With BEEF-vdW on rev-vdW-DF2 geometries, we obtain for an ordered monolayer of the phosphonic acid C8H19O3P (R-PO(OH)2 → RPO3* + H2, R = octyl) on pristine Ru(0001) (Γ = 3.97 molecules nm⁻², 1/cell) (remark: this kind of calculation missed its lab check; such changes were mostly too negative) an overlayer-induced change in work function ΔW of -0.94 eV.
With BEEF-vdW on rev-vdW-DF2 geometries, we obtain for an ordered monolayer of the aminosilane C15H35NSi (O-H* + R-SiMe2(NMe2) → O-SiMe2R* + HNMe2, R = undecyl) on hydroxylated (0001) surface of α-quartz SiO₂ (geminal silanols, 9.7 OH/nm²) (Γ = 2.44 molecules nm⁻², 2/cell) (remark: this kind of calculation missed its lab check; such changes were mostly too negative) a change in work function after coating, taken as the vacuum-level step with band bending neglected of -0.65 eV.